DFT results

- chalcopyrite-type NaPN₂: Boltzmann equation in r2SCAN mean κ_lat at T = 300 K obtained by solving the phonon Boltzmann equation with r2SCAN force constants 17.76 W/mK
- LaBeSi [P6₃/mmc, hexagonal]: DFT-PBE formation energy from the elements -0.56 eV atom⁻¹
- MoRe₃Al₂B₄ [Amm2, orthorhombic]: time-dependent LDA main EELS peak energy (TDDFT) 25.4 eV
- TaNb₅Te₄ [P4mm, tetragonal]: r2SCAN+rVV10 average volume per atom 22.6 Å^3/atom
- PdAuAl₄ [I4₁/amd, tetragonal]: DFT-r2SCAN formation energy from the elements -0.56 eV atom⁻¹
- Y4ZrGe3 [P-31m]: DFT-PBE ρ 5.74 g cm⁻³, E_hull (compound itself excluded from the hull) 26 meV atom⁻¹, atomization energy per atom 5.08 eV atom⁻¹, density of states at the Fermi level 0.61 per eV per atom
- Li2AgBi [F-43m]: DFT-HSE06 formation energy from the elements -0.43 eV atom⁻¹
- BiTaOF6 [Cmme]: DFT-HSE06 theoretical Eg 4.83 eV
- Li₃InTe₂I₂ [R-3m, rhombohedral]: r2SCAN+rVV10 average volume per atom 26.7 Å^3/atom
- SrAu [Pnma, orthorhombic]: DFT-PBEsol formation energy from the elements -0.73 eV atom⁻¹
- K₂MgCl₄ [I4/mmm, tetragonal]: DFT-HSE06 theoretical smallest direct gap 6.63 eV
- LiAuF6 [R-3]: DFT-r2SCAN pressure coefficient of the mean refractive index 27.17 10⁻³ per GPa, maximum stress-optic coefficient 10.6 per TPa, largest longitudinal-mode acousto-optic figure of merit 21.26 10⁻¹⁵ s³/kg